Calculated properties

With PBE, we obtain for monoclinic InAl5 (space group C2/m, no. 12) (under uniaxial strain of +4.5% in the [001] direction, other dimensions fixed) a ⟨dNN⟩ of 2.928 Å, a distance from aluminum to the closest atom in its first coordination shell of 2.872 Å and a maximum first-shell bond length around aluminum of 3.224 Å. With PBE, we obtain for cubic La6Ni6P17 (space group I-43m, no. 217) an average volume per atom of 18 Å^3/atom. With PET-OMat-S (machine-learned potential), we obtain for trigonal Cd2Sn2S3Te (space group P3m1, no. 156) a ΔEf of -0.4 eV/atom. Calculations on rhombohedral indium gallium zinc oxide (space group R3m, no. 160) (under biaxial strain of +2% in the (0001) plane) with PET-OMAD-S (machine-learned potential) yield a strain energy of 7.114 meV per atom and a ⟨σ∥⟩ (tension positive) of 4.741 GPa. With r²SCAN, we obtain for orthorhombic KScZr2O6 (space group Amm2, no. 38) a calculated band gap Eg of 4.0 eV. Calculations on orthorhombic IrCu3Al8 (space group C222, no. 21) with MS2 yield a density of states within about 0.4 eV of the Fermi energy of 0.363 states/eV per atom. With PBE+SOC, we obtain for rhombohedral HfTaC2 (space group R-3m, no. 166) a density of states within about 0.2 eV of the Fermi energy of 0.293 states/eV per atom and a mean magnitude of the group velocity on the Fermi surface of 7.105 10⁵ m/s. Calculations on orthorhombic SrCaSn2O6 (space group Imm2, no. 44) with TASK (remark: doubtful) yield an orientationally averaged effective hole mass (harmonic average) of 1.924 m₀. When Ga (A11, Cmce) is measured, a = 4.52 Å (293 K, on the paper's own axes). When unstrained Ga (alpha (A11), Cmce) is measured, the density is 5.91 g/cm³. With PBEsol, we obtain for orthorhombic elemental gallium (space group Cmce, no. 64) (under biaxial strain of -0.5% in the (100) plane) (remark: doubtful: the k-mesh, or the interpolation on it, may be too coarse) a cell length a of 4.571 Å, a mass density of 5.991 g/cm^3, a ⟨dNN⟩ of 2.486 Å, a distance from gallium to the closest atom in its first coordination shell of 2.486 Å, a maximum first-shell bond length around gallium of 2.797 Å and a (100) out-of-plane strain of 0.508 %. With LDA, we obtain for tetragonal Ca2In3As3 (space group P4mm, no. 99) (uniaxial strain ∥ [110]: +1%) a density of states within about 0.2 eV of the Fermi energy of 0.283 states/eV per atom. Calculations on orthorhombic HfSnO4 (space group Pmma, no. 51) (-4.5% biaxial strain parallel to (100), zero out-of-plane strain) with r2SCAN+D3(BJ)-ATM yield an orientationally averaged effective hole mass (harmonic average) of 3.655 m₀, a strain energy of 79.26 meV per atom and a ⟨σ∥⟩ (tension positive) of -15.11 GPa. With Stillinger-Weber (force field), we obtain for trigonal Cd3ZnS4 (space group P3m1, no. 156) (under biaxial strain of +1.2% in the (0001) plane) an average volume per atom of 24 Å^3/atom. Calculations on tetragonal InSc2AlN4 (space group P-4m2, no. 115) (uniaxial strain ∥ [100]: -1.5%) with PBE yield a unit-cell parameter c of 9.615 Å, a mass density of 4.315 g/cm^3, a ⟨dNN⟩ of 2.052 Å, a distance from aluminum to the closest atom in its first coordination shell of 1.957 Å, a maximum first-shell bond length around aluminum of 1.971 Å and an average lateral strain of 0.525 %. With PBE, we obtain for sinoite (disilicon dinitride oxide) (under biaxial strain of -3% in the (010) plane) a maximum first-shell bond length around oxygen of 1.628 Å and a (010) out-of-plane strain of 1.346 %. Calculations on Pb3ZnSnS5 (space group I4mm) with PET-OMAD-S (machine-learned potential) (remark: without LO-TO splitting) yield an ω_max(Γ) of 320 cm-1. With PBEsol, we obtain for orthorhombic RhCuAl (space group Pmmm, no. 47) an average volume per atom of 16 Å^3/atom. With CHGNet 0.3.0 (machine-learned potential), we obtain for CuTiO2 (space group R-3m) a Hill shear modulus of 25.43 GPa, a VRH Young's modulus of 72.15 GPa, a Poisson's ratio (Voigt–Reuss–Hill average) of 0.419, a speed of sound (longitudinal, polycrystalline) of 5.946 km/s, an isotropic aggregate VS of 2.225 km/s and a θD from elastic constants of 332.2 K. Calculations on Sc2Fe17C3 (space group R-3m) (+2.4% uniaxial strain along [0001]) with PBEsol (remark: doubtful) yield a strain energy of 5.221 meV per atom. Calculations on rhombohedral Ge7Sn5 (space group R3, no. 146) with r²SCAN yield an average volume per atom of 28 Å^3/atom. Calculations on orthorhombic zinc silicon nitride (space group Pna21, no. 33) (under uniaxial strain of -3% in the [001] direction, other dimensions fixed) with PBEsol yield an orientationally averaged effective hole mass (harmonic average) of 1.064 m₀, a strain energy of 13.61 meV per atom and a σ (uniaxial, tension positive) of -13.59 GPa. With SevenNet-0 (machine-learned potential), we obtain for rhombohedral KNbSe3 (space group R3m, no. 160) a ΔEf of -0.8 eV/atom. With PBE+D4, we obtain for orthorhombic AlB3N4 (space group Imm2, no. 44) (at 3 GPa) a me* of 0.64 m₀. Calculations on tetragonal Hg2STe (space group P-4m2, no. 115) (constrained to the Cd2STe lattice) with Stillinger-Weber (force field) (remark: without LO-TO splitting) yield an ω_max(Γ) of 332 cm-1. Calculations on tetragonal GeBi2S2Te2 (space group I-4m2, no. 119) with MACE-MPA-0 (machine-learned potential) yield a ΔEf of -0.1 eV/atom.